We ran r2SCAN with HSE06's shift on glassy Sn0.61Ga0.19In0.12Zn0.08O1.76 (remark: a learned potential made the glass) and found that its n at 633 nm is 2.068. When glassy Si0.59B0.21Al0.15Ti0.05O1.82 is calculated with r2SCAN with HSE06's shift (remark: a learned potential made the glass), the n at 633 nm is 1.516. When glassy In0.69Zr0.16Ga0.15O1.58 is calculated with r2SCAN with HSE06's shift (remark: a learned potential made the glass), the n at 633 nm is 2.089. When glassy silicon-carbon-nitrogen-hydrogen (41 at.% Si, 24 at.% C, 17 at.% N and 18 at.% H, 2.388 g/cm3) is calculated with r2SCAN with HSE06's shift (remark: a learned potential made the glass; this method failed a lab check: refractive index), the n at 633 nm is 2.329. We ran r2SCAN with HSE06's shift on glassy Ga0.33Si0.3Sn0.21Mg0.16O1.68 (remark: a learned potential made the glass) and found that its n at 633 nm is 1.748. We ran r2SCAN with HSE06's shift on amorphous Sn58Al23In19 oxide (remark: a learned potential made the glass) and found that its n at 633 nm is 2.014. We ran r2SCAN with HSE06's shift on amorphous Si62C38 at 2.631 g/cm³ (remark: a learned potential made the glass; this method failed a lab check: refractive index) and found that its n at 633 nm is 3.464. When glassy Sn0.75Al0.17In0.08O1.88 is calculated with r2SCAN with HSE06's shift (remark: a learned potential made the glass), the n at 633 nm is 2.002. When amorphous In70Sn19Mg11 oxide is calculated with r2SCAN with HSE06's shift (remark: a learned potential made the glass), the n at 633 nm is 2.093. When glassy In0.53Al0.4Sn0.07O1.53 is calculated with r2SCAN with HSE06's shift (remark: a learned potential made the glass), the n at 633 nm is 1.949. We ran r2SCAN with HSE06's shift on glassy Zn0.67In0.2Ga0.13Ox (remark: a learned potential made the glass) and found that its n at 633 nm is 2.080. We ran r2SCAN with HSE06's shift on glassy In0.85Sn0.15Ox (remark: a learned potential made the glass) and found that its n at 633 nm is 2.156. When glassy Zn0.47In0.28Sn0.25Ox is calculated with r2SCAN with HSE06's shift (remark: a learned potential made the glass), the n at 633 nm is 2.108. When glassy Si0.3Sn0.27Ga0.23In0.2O1.78 is calculated with r2SCAN with HSE06's shift (remark: a learned potential made the glass), the n at 633 nm is 1.862. We ran r2SCAN with HSE06's shift on glassy In0.76Sn0.24Ox (remark: a learned potential made the glass) and found that its n at 633 nm is 2.139. When amorphous Al66Lu20La14 oxide is calculated with r2SCAN with HSE06's shift (remark: a learned potential made the glass), the n at 633 nm is 1.788.